According to r2SCAN, Al as a dilute alloying solute in WC-type MoP (remark: it replaces P) has a strongest impurity–vacancy binding energy (vacancy on a neighbouring site) of 0.73 eV.